{"compound": "VPt2S4Te2", "space_group": "C2/m, no. 12", "system": "ultrathin sheet, 2 ML", "method": "r²SCAN+D3(BJ)", "average distance from each atom to its closest neighbor [Å]": 2.433, "thickness d from the bottommost to the topmost atom [Å]": 9.412, "mean interlayer d-spacing [Å]": 6.059}
{"compound": "Sr2MgZn", "space_group": "Fm-3m", "system": "(110) surface, 8.4 Å film", "method": "r²SCAN", "average distance from each atom to its closest neighbor [Å]": 3.385, "height difference between the highest and lowest nuclei in the film [Å]": 5.962, "shortest interatomic distance [Å]": 3.193}
{"compound": "W2ReS4Se2", "space_group": "Cm, no. 8", "system": "ultrathin sheet, 1-layer-thick film", "method": "r²SCAN+D3(BJ)", "average distance from each atom to its closest neighbor [Å]": 2.414, "thickness d from the bottommost to the topmost atom [Å]": 3.264, "lattice constant a [Å]": 3.269, "b [Å]": 16.69}
{"compound": "RbCl2(100)", "space_group": "I4/mmm, no. 139", "system": "4.5 Å thick film", "method": "HSE", "average distance from each atom to its closest neighbor [Å]": 2.699, "height difference between the highest and lowest nuclei in the film [Å]": 2.458, "shortest interatomic distance [Å]": 2.046}
{"compound": "Zr4PtGa", "space_group": "I422", "system": "(100) surface, 10.0 Å film", "method": "r²SCAN", "average distance from each atom to its closest neighbor [Å]": 2.759, "height difference between the highest and lowest nuclei in the film [Å]": 8.290, "shortest interatomic distance [Å]": 2.684}
{"compound": "NaC", "space_group": "Immm", "system": "(010) surface, 13.5 Å film", "method": "HSE", "average distance from each atom to its closest neighbor [Å]": 1.907, "height difference between the highest and lowest nuclei in the film [Å]": 11.74, "shortest interatomic distance [Å]": 1.250}
{"compound": "Ba5Ga(110)", "space_group": "P4/mmm, no. 123", "system": "8.8 Å thick film", "method": "r²SCAN", "average distance from each atom to its closest neighbor [Å]": 3.911, "height difference between the highest and lowest nuclei in the film [Å]": 6.495, "shortest interatomic distance [Å]": 3.396}
{"compound": "CaIr2Zn4(101)", "space_group": "I4/mmm, no. 139", "system": "4.1 Å thick film", "method": "r²SCAN", "average distance from each atom to its closest neighbor [Å]": 2.553, "height difference between the highest and lowest nuclei in the film [Å]": 2.726, "shortest interatomic distance [Å]": 2.507}
{"compound": "CoAgCu4(110)", "space_group": "P4mm, no. 99", "system": "7.3 Å thick film", "method": "r²SCAN", "average distance from each atom to its closest neighbor [Å]": 2.491, "height difference between the highest and lowest nuclei in the film [Å]": 6.162, "shortest interatomic distance [Å]": 2.434}
{"compound": "FePt4", "space_group": "I4/m", "system": "(110) surface, 8.7 Å film", "method": "r²SCAN", "average distance from each atom to its closest neighbor [Å]": 2.626, "height difference between the highest and lowest nuclei in the film [Å]": 7.409, "shortest interatomic distance [Å]": 2.587}
{"compound": "molybdenum ditelluride (MoTe2)", "space_group": "P63mc, no. 186", "system": "ultrathin sheet, 3 ML", "method": "r²SCAN+rVV10", "average distance from each atom to its closest neighbor [Å]": 2.720, "thickness d from the bottommost to the topmost atom [Å]": 17.96, "mean interlayer d-spacing [Å]": 7.188}
{"compound": "Rh4Pt(100)", "space_group": "I4/m, no. 87", "system": "9.0 Å thick film", "method": "r²SCAN", "average distance from each atom to its closest neighbor [Å]": 2.619, "height difference between the highest and lowest nuclei in the film [Å]": 8.105, "shortest interatomic distance [Å]": 2.559}